Computed values

Calculations on germanium at the gallium position (GeGa) (site 1 of 2) in Ga2Al4P3As3 (P3m1) (1 in 8) with hybrid DFT (HSE06) yield a computed energy separation between the highest filled and lowest empty states of 0.000 eV.
Calculations on a neutral lithium antisite on the bismuth site (LiBi) in LiSn2BiSe4 (P2/m) (32-atom cell) with rev-vdW-DF2 yield a computed energy separation between the highest filled and lowest empty states of 0.000 eV.
Calculations on sodium at the potassium position (NaK) (next to 3 Bi and 6 K) in RbK2Bi (P-6m2) (1 in 12) with DFT-PBEsol yield a computed energy separation between the highest filled and lowest empty states of 0.000 eV.
Calculations on Pb7SSe4Te2 (Fmm2) with DFT-PBEsol yield a computed energy separation between the highest filled and lowest empty states of 0.111 eV.
Calculations on the neutral lithium self-interstitial (Li_i) in lithium hexafluoroplumbate(IV) (R3) (36-atom cell) with RS-DDH yield a computed energy separation between the highest filled and lowest empty states of 3.719 eV, a total magnetic moment per cell of 1 μB and a largest single-site spin moment (m_max) of 0.258 μB.
Calculations on bismuth at the tellurium position (BiTe) (site 5 of 5) in ordered Sb2S0.5Te2.5 (Pm) (10% Bi) with HSE06+D3(BJ) yield a computed energy separation between the highest filled and lowest empty states of 0.000 eV.
With r2SCAN+SOC, we obtain for a neutral germanium vacancy (VGe) (next to 3 Si and 1 Sn) in Si7Ge3Sn4 (P1) (28-atom cell) a computed energy separation between the highest filled and lowest empty states of 0.000 eV.
Calculations on gold at the silver position (AuAg) in Ag2HgSnSe2Te2 (C2) (1 in 8) with DFT (LDA) yield a computed energy separation between the highest filled and lowest empty states of 0.073 eV.
With DD-r2SCANH, we obtain for Br substituting for Te in Li2PdTeO6 (R3) (1 in 4) a computed energy separation between the highest filled and lowest empty states of 2.427 eV, a total magnetic moment per cell of 1 μB and a largest single-site spin moment (m_max) of 0.264 μB.
Calculations on tellurium at the bromine position (TeBr) (site 1 of 3) in ZrIBr2 (Amm2) (1 in 16) with HSE06+D3(BJ) yield a computed energy separation between the highest filled and lowest empty states of 0.000 eV.
Calculations on the neutral tellurium self-interstitial (Te_i) in ordered SnS1.5Se0.25Te0.25 (R3m) (24-atom cell) with hybrid DFT (HSE06) yield a computed energy separation between the highest filled and lowest empty states of 0.000 eV.
Calculations on Al substituting for C in CsCOF3 (P21/c) (12.5% Al) with HSE12 yield a computed energy separation between the highest filled and lowest empty states of 4.075 eV, a total magnetic moment per cell of 1 μB and a largest single-site spin moment (m_max) of 0.741 μB.
Calculations on a neutral zinc vacancy (VZn) (site 2 of 2) in ordered Mg0.5Zn1.5SiO4 (C2) (28-atom cell) with r2SCANh (remark: doubtful: the k-mesh, or the interpolation on it, may be too coarse) yield a computed energy separation between the highest filled and lowest empty states of 0.283 eV.
Calculations on chlorine at the selenium position (ClSe) (site 1 of 3) in ordered Cd0.6Hg0.4Se (Imm2) (20% Cl) with DFT-PBEsol yield a computed energy separation between the highest filled and lowest empty states of 0.000 eV.
With hybrid DFT (HSE06), we obtain for Ga3Al2N2As3 (Cm) a computed energy separation between the highest filled and lowest empty states of 0.000 eV.
Calculations on S substituting for Te (site 1 of 7) in Cd4Hg3Te7 (Cm) (1 in 21) with DFT-PBEsol yield a computed energy separation between the highest filled and lowest empty states of 0.000 eV.
Calculations on phosphorus at the nitrogen position (PN) in ordered In1.5Ga1.5NAs2 (Cm) (1 in 6) with hybrid DFT (HSE06) yield a computed energy separation between the highest filled and lowest empty states of 0.017 eV.
Calculations on phosphorus at the tellurium position (PTe) in CuAlSeTe (Cc) (1 in 10) with hybrid DFT (HSE06) yield a computed energy separation between the highest filled and lowest empty states of 0.000 eV.
Calculations on ordered Mg2Si0.25Ge0.75 (Pm-3m) with WC yield a computed energy separation between the highest filled and lowest empty states of 0.029 eV.
With hybrid DFT (HSE06), we obtain for a neutral magnesium antisite on the platinum site (MgPt) in MgHfPt2Sb2 (Fdd2) (24-atom cell) a computed energy separation between the highest filled and lowest empty states of 0.000 eV.
Calculations on a neutral P vacancy (site 2 of 2) in Al5P3As2 (C2) (30-atom cell) with DD-r2SCANH yield a computed energy separation between the highest filled and lowest empty states of 1.071 eV, a total magnetic moment per cell of 1 μB and a largest single-site spin moment (m_max) of 0.058 μB.
Calculations on Ni substituting for Li in Na2Li2SrP2 (R-3m) (1 in 14) with hybrid DFT (HSE06) yield a computed energy separation between the highest filled and lowest empty states of 1.425 eV, a total magnetic moment per cell of 1 μB and a largest single-site spin moment (m_max) of 0.929 μB.
With hybrid DFT (HSE06), we obtain for silicon at the aluminum position (SiAl) (site 6 of 6) in GaAl6P2As5 (R3m) (1 in 18) a computed energy separation between the highest filled and lowest empty states of 0.000 eV.
With hybrid DFT (HSE06), we obtain for the neutral zinc self-interstitial (Zn_i) in zinc metavanadate (Amm2) (36-atom cell) a computed energy separation between the highest filled and lowest empty states of 1.266 eV and a largest single-site spin moment (m_max) of 0.768 μB.